O vacancy with added F near the interface of HfO2/SiO2 on Si0.75Ge0.25(001) strained to Si, in amorphous SiO2 on top of Si0.75Ge0.25(001), 0.1 Å away from their boundary, interface 1 | HSE06 (remark: one site in one model; this method missed its lab check) | transition level above valence band of Si0.75Ge0.25 (+1/-1) 0.52 eV
interstitial H near the interface of SiO2 on Si0.75Ge0.25(001) strained to Si, 6.8 Å into the Si0.75Ge0.25 from interface 2, bonded to 1 Ge + 1 Si at charge +1, bonded to 1 Si at charge -1 | r2SCAN (remark: one site in one model; a metastable level in HSE06; the same calculation in HSE06 missed its lab check) | transition level above valence band of Si0.75Ge0.25 (+1/0) 0.47 eV
interstitial H near the Si0.75Ge0.25/Si(001) interface, with the Si0.75Ge0.25 pseudomorphic, Si0.75Ge0.25, 8.3 Å from interface 1, bonding to Si: 2 at charge +1, 1 at charge -1 | HSE06 (remark: one site in one model; a metastable level; this method missed its lab check) | transition level above valence band of Si0.75Ge0.25 (+1/0) 0.71 eV | transition level below conduction band of Si0.75Ge0.25 (+1/0) 0.20 eV | transition level above valence band of Si (+1/0) 0.97 eV | transition level below conduction band of Si (+1/0) 0.16 eV | transition level above valence band of Si0.75Ge0.25 (0/-1) 0.22 eV | transition level below conduction band of Si0.75Ge0.25 (0/-1) 0.70 eV